Computed values

* SnGe3 (R3m), +4.5% shear strain between [0001] and [1-100]: PBE calculated bandgap 0.00 eV
* LaAuGa3 (I-4m2): PET-MAD-S 1.6 (machine-learned potential) (remark: without LO-TO splitting) highest phonon wavenumber at q = 0 (without LO–TO splitting) 221 cm^-1